low-density a-InGaZnO₄ (ρ = 5.53 g/cm³), O atom (bonded to 1 In and 2 Ga; 3.97 Å from the defect) (the lower in shift of 2 such) at interstitial H (charge +1; as a hydroxyl; nearest metals Zn at 2.3 Å, Zn at 2.4 Å, In at 2.5 Å, Ga at 2.7 Å and Ga at 3.4 Å) by r2SCAN meta-GGA (remark: not checked against measurements; a learned potential made the glass; without the cell's charged background, about 0.2 eV higher per unit of positive charge; with the core hole its sign may differ) => initial-state O 1s core-level binding energy shift relative to the O average in the defect-free film -0.11 eV, defect-induced initial-state shift in the O 1s binding energy of the same atom -0.02 eV